Calculations on the reaction CCHCHO* + O* → CCHCO* + OH* on Ru(0001) with rev-vdW-DF2 (remark: this method missed its lab check) yield an activation energy E_a (reference: reactants adsorbed separately) of 1.65 eV.
Calculations on the reaction Si-O + H2 → Si-H + H-O of one molecule with one Si-O bond in porous organosilica glass (SiCOH) with Me/Si = 2/3 (simulation cell: Si₂₇C₁₈O₄₅H₅₄) (one representative site, d(Si–O) = 1.63 Å, ∠Si–O–Si = 133°, attacked Si bound to 3 O + 1 C, leaving O to 2 Si) with rev-vdW-DF2 on r2SCAN+rVV10 geometries (remark: not checked against measurements; the glass is a bond-switching model) yield a relative energy ΔE of the reactant complex (free gas + empty glass = 0) of -0.09 eV.
Calculations on an In atom (bonded to 5 O at 1.99 to 2.23 Å) in amorphous ternary oxide containing indium and zinc in a mole ratio of 1 to 1 (non-defective cell, melt-quench realization 3) with r2SCAN with semicore states (remark: such values missed their lab check, which had only other elements; a learned potential made the glass) yield a ¹¹⁵In NMR quadrupolar coupling parameter C_Q of -149 MHz.
Calculations on an O vacancy holding one H in amorphous In-Zn oxide (In:Zn = 1:2) (two H–Zn bonds (1.72 Å, 1.87 Å), first O neighbour of H at 2.65 Å, defect in the -1 charge state) with DFT-r2SCAN (remark: a learned potential made the glass; this method's wavenumbers just missed their lab check) yield an ω_max of H (harmonic) of 1272 1/cm and a Bader net charge on hydrogen of -0.46 e.
Calculations on the gas-phase dissociative electron attachment e⁻ + SFBr → SBr + F⁻ with CCSD(T)//ωB97X-D3(BJ) (remark: not checked against measurements) yield a thermochemical reaction threshold ΔE(0 K) of 0.05 eV.
With TASK on r2SCAN geometries, we obtain for hexagonal ZnO (P63mc) with Y substituting for 6.25% of the Zn atoms (2.6×10²¹ cm⁻³) (periodically repeated neutral dopants, lattice constants fixed at the undoped r2SCAN values, no SOC) (remark: not checked against measurements) a number of delocalised electrons contributed per dopant of 1.
Calculations on a native gallium interstitial (Gaᵢ) in monoclinic InGaZnO₄ (P2/m, monoclinic) (Ga and Zn ordered in rows, charge +2, spin 1/2, about Cs symmetry, nucleus: O with 2 Ga at 1.93 to 2.03 Å and 2 In at 2.27 Å, 3.07 Å from the atom with the most spin) with DD-PBE0 on HSE06 geometries (remark: this charge is never the stable one) yield an isotropic hyperfine parameter a for ¹⁷O of -81.8 MHz, a uniaxial hyperfine constant b of the oxygen-17 nucleus (A∥ = a + 2b) of -10.6 MHz, a ¹⁷O quadrupolar coupling constant C_Q of -1.94 MHz and a site spin magnetisation (Voronoi-cell integration) of 0.073 electrons.
Calculations on CH₃O(a) → HCHO(a) + H(a) on the Mo(111) facet with harmonic transition-state theory on rev-vdW-DF2 (remark: this method missed its lab check on barriers) yield a log10(k_f/s⁻¹) at 200 °C of 7.1, a log10(k_f/s⁻¹) at 300 °C of 7.9, a log10(k_f/s⁻¹) at 400 °C of 8.6 and a log10 k_b (s⁻¹ per site, unit coverages) at 300 °C of 6.0.
With DFT-r2SCAN, we obtain for antipolar orthorhombic (Pbca) Hf0.25Zr0.75O2 with uncompensated vacancies on 6.25% of the O sites (stress-free, one quasi-random Zr24Hf8O60 cell) (remark: not checked against measurements) a shortest pseudocubic lattice parameter of 5.041 Å, an intermediate axis length of the pseudocubic unit cell of 5.049 Å and a max(a_pc, b_pc, c_pc) of 5.259 Å.
With r2SCAN on HSE06 geometries, we obtain for a vacancy–phosphorus defect pair (VSi–PSi) in zinc-blende SiGe (an ordered alloy, charge 0, spin 1/2, about C1 symmetry, nucleus: Si with 4 Ge at 2.40 to 2.41 Å, 2.4 Å from the atom with the most spin) (remark: the ground state is unsure; the isotropic part lacks core polarization) an isotropic hyperfine constant a(²⁹Si) of -12.1 MHz and an anisotropic ²⁹Si hyperfine constant b (A∥ = a + 2b) of -4.33 MHz.
Calculations on the reaction In* + 3 iPrOH(g) → In vacancy holding 3 H + In(OiPr)3(g) at a top In atom (originally bonded to 5 O) on adsorbate-free In₂O₃(111) (bixbyite) (simulation cell with a 1.78 nm² cross-section parallel to the surface) with HSE06-D3(BJ)//r2SCAN+rVV10 (remark: r2SCAN+rVV10 missed its lab check on which materials etch) yield an overall reaction energy per removed atom of 1.41 eV.
With PBEsol on HSE06 geometries, we obtain for a hydrogen–magnesium defect pair (Hᵢ–Mg_{Si}) in 4H-SiC (4H polytype, charge state +1, S = 1, at the quasi-cubic Si site, approximately Cs symmetry) a spin population summed over all C atoms of 1.78 electrons, a spin population summed over all H atoms of 0.00 electrons, a spin population summed over all Mg atoms of 0.07 electrons and a spin population summed over all Si atoms of 0.15 electrons.